First-principles data

- (101)-oriented Ni2SrSi2N surface (space group #139): DFT (r2SCAN) (remark: on (101), O next to Ni and Sr, H to Ni and Si) adsorption energy ΔE_ads of H2O dissociated into neighboring fragments, calculated with r2SCAN -1.28 eV
- (100)-oriented Zr5N2 surface (space group #15): DFT (r2SCAN) (remark: on the first side of (100), next to Zr) adsorption energy ΔE_ads of H2O dissociated into neighboring fragments, calculated with r2SCAN -3.82 eV